Calculated properties

rev-vdW-DF2 run on Ni(tmeda)(C2H4)Cl adsorbed on Al/Ni-terminated NiAl(110), tmeda: tetramethylethylenediamine (remark: a bond is so stretched that an adsorbate may be little more than its pieces; some starts fell apart, so it may be short-lived) finished: Ni-Cl bond length within the adsorbate = 2.38 Å